Calculated properties

Task: estimate the r²SCAN+rVV10 result for a 2-atom Pt nanocluster on Ru(0001) with O occupying 25% of the hcp hollows in a (2×2) superstructure (remark: the slab's magnetism may be an artefact; this method missed its lab check; reactions weren't searched for, so a lower one may exist).
Answer: ΔE (surface-bond-breaking vs lowest-energy intact configuration) -0.26 eV

Q: What does HSE06-D3(BJ)//r²SCAN+rVV10 give for the reaction Hf* + 4 F* + 4 Hacac(g) → Hf(acac)4(g) + 4 HF(g) at the added Hf atom (originally bonded to 6 F) on (100) HfF4 with one additional HfF4 unit (1.52 nm² cell) (remark: r2SCAN+rVV10 missed its lab check on which materials etch)?
A: The overall reaction energy per atom removed is 1.75 eV.